According to LDA on r2SCAN+rVV10 geometries, a short-circuited ZrN(111)/ZrO2(001)/ZrN(111) capacitor with a polar Pca2_1 film and Zr-terminated electrodes (single-domain slab with 8 cation planes, rock-salt-structured ZrN strained to match it, abrupt contacts, P = 0 for cubic fluorite) (remark: the same calculation in HSE06 missed its lab check; the electrode is strained by up to 6.2%; a band edge is near the Fermi level in r2SCAN+rVV10, so carriers may spill into the film; electrons in the film probably pin an interface's barrier) has a Schottky barrier for electrons Φ_Bn (P away from the contact) of 0.62 eV and an electron barrier Φ_e at the interface with positive bound polarization charge of 0.15 eV.
According to spin-polarized r2SCAN+rVV10 on geometries relaxed without spin, a RuAl(110)/Pca2_1-Hf0.5Zr0.5O2(001)/RuAl(110) heterostructure under short-circuit boundary conditions (8 cation monolayers, ordered alloy, CsCl-type RuAl adapted to the film's in-plane lattice, sharp single-domain model, polarization taken relative to cubic fluorite, top interface with 1/2 additional F per outermost cation, polarization pointing from the bottom interface toward the top) (remark: the same calculation in HSE06 missed its lab check) has a Schottky barrier for electrons Φ_Bn (P away from the contact) of 1.69 eV, an electron barrier Φ_e at the interface with positive bound polarization charge of 2.18 eV, a p-type Schottky barrier with polarisation pointing away from the interface of 2.91 eV and a Φ_p (P pointing toward the interface) of 2.43 eV.
At the RPBE on r2SCAN+rVV10 geometries level, a shorted capacitor of polar (Pca21) Hf0.5Zr0.5O2 (001) on Ti-ended TiN(111) and under Au(111) (8 cation planes thick, ordered alloy, rock-salt TiN and fcc Au strained to fit the film, abrupt single-domain model, polarization counted from cubic fluorite, polarized toward the top interface) (remark: the same calculation in HSE06 missed its lab check; an electrode reconstructed) shows a Schottky barrier for electrons Φ_Bn (P away from the contact) of 1.14 eV, an electron barrier Φ_e at the interface with positive bound polarization charge of 3.18 eV, a p-type Schottky barrier with polarisation pointing away from the interface of 3.11 eV and a Φ_p (P pointing toward the interface) of 1.06 eV.
At the TASK on r2SCAN+rVV10 geometries level, a polar Pca2_1 HfO2(001) slab between the (110) faces of two molybdenum electrodes shorted together (8 cation planes, body-centred cubic Mo strained to fit the film, ideally sharp interfaces, monodomain, P taken relative to cubic fluorite, top interface with 1/2 N added and 1/2 O removed per outermost cation, P toward the top interface) (remark: the same calculation in HSE06 missed its lab check) shows a Schottky barrier for electrons Φ_Bn (P away from the contact) of 2.27 eV, an electron barrier Φ_e at the interface with positive bound polarization charge of 1.92 eV, a p-type Schottky barrier with polarisation pointing away from the interface of 3.55 eV and a Φ_p (P pointing toward the interface) of 3.91 eV.
At the HSE06 band edges on the r2SCAN+rVV10 line-up level, a shorted capacitor of polar (Pca21) Hf0.5Zr0.5O2 (001) between Si-ended CoSi2(001) electrodes (8 cation planes thick, ordered alloy, fluorite-type CoSi2 strained to fit the film, abrupt single-domain model, polarization counted from cubic fluorite, with 1/2 O removed and 1/2 N added for each outermost cation at its top interface, polarized away from the top interface) (remark: this method missed its lab check; the electrode is strained by up to 5.1%) shows a Schottky barrier for electrons Φ_Bn (P away from the contact) of 1.94 eV, an electron barrier Φ_e at the interface with positive bound polarization charge of 1.95 eV, a p-type Schottky barrier with polarisation pointing away from the interface of 3.79 eV and a Φ_p (P pointing toward the interface) of 3.79 eV.
According to TASK on r2SCAN+rVV10 geometries, a shorted capacitor of polar (Pca21) Hf0.5Zr0.5O2 (001) between Ta-ended TaN(111) electrodes (8 cation planes thick, ordered alloy, rock-salt TaN strained to fit the film, abrupt single-domain model, polarization counted from cubic fluorite, with 1 O added for each outermost cation at its top interface, polarized away from the top interface) (remark: the same calculation in HSE06 missed its lab check) has a Schottky barrier for electrons Φ_Bn (P away from the contact) of 1.14 eV, an electron barrier Φ_e at the interface with positive bound polarization charge of 2.14 eV, a p-type Schottky barrier with polarisation pointing away from the interface of 4.22 eV and a Φ_p (P pointing toward the interface) of 3.22 eV.
At the RPBE on r2SCAN+rVV10 geometries level, a short-circuited TiN(111)/Hf0.5Zr0.5O2(001)/TiN(111) capacitor with a polar Pca2_1 film and Ti-terminated electrodes (8 cation planes (ordered alloy), rock-salt TiN under strain to fit the film, abrupt single-domain interfaces, polarization taken relative to cubic fluorite, Ru for the metal of the electrode's first plane at the top interface, polarized away from the top interface) (remark: the same calculation in HSE06 missed its lab check; the film became distorted at an interface) shows a Schottky barrier for electrons Φ_Bn (P away from the contact) of 1.20 eV, an electron barrier Φ_e at the interface with positive bound polarization charge of 0.30 eV, a p-type Schottky barrier with polarisation pointing away from the interface of 2.92 eV and a Φ_p (P pointing toward the interface) of 3.81 eV.
According to LDA on r2SCAN+rVV10 geometries, a shorted thin-film capacitor of wurtzite-structured Al0.67Sc0.33N(0001) with Ti-terminated TiN(111) as top and bottom electrodes (8 cation layers, zigzag-chain ordered alloy, rock-salt TiN lattice-matched to the film, abrupt monodomain, interfacial electrode metal plane at the top interface substituted by Nb, polarization directed away from the top interface) (remark: the same calculation in HSE06 missed its lab check; the electrode is strained by up to 5.6%) has a Schottky barrier for electrons Φ_Bn (P away from the contact) of 0.51 eV, an electron barrier Φ_e at the interface with positive bound polarization charge of 1.43 eV, a p-type Schottky barrier with polarisation pointing away from the interface of 2.35 eV and a Φ_p (P pointing toward the interface) of 1.43 eV.